First-principles data

Calculations on InZnAgS$_{3}$ in Cm (lattice fixed to that of AgCdInS$_{3}$) with PBEsol yield a computed band gap of 0.17 eV. Calculations on In$_{2}$NiPd in Fm$\bar{3}$m with PBEsol+SOC yield a mean density of states in a window of roughly ±0.2 eV centred on E$_{F}$ of 0.404 states/eV per atom. Calculations on D019 Rh$_{3}$Mo with HSE06 yield a mean density of states in a window of roughly ±0.2 eV centred on E$_{F}$ of 0.623 states/eV per atom. Calculations on ZnAg$_{4}$ in Immm with BEEF-vdW yield a volume of 17.9 A^3/atom.